Simulation summary

HISS run on N_O defect in a-Ga-Zn-O (Ga/Zn = 2/1), at an O site originally bonded to Ga at 1.83 Å, Ga at 1.84 Å, Zn at 2.02 Å (remark: a learned potential made the glass; not checked against measurements, and a related check on crystals missed; one site in one model) finished: transition level below conduction band (+1/-1) = 1.72 eV, transition level above valence band (+1/-1) = 2.40 eV